DFT results

CeCsTeSe [#164] by r2SCAN+rVV10 → volume 38.2 Å³ per atom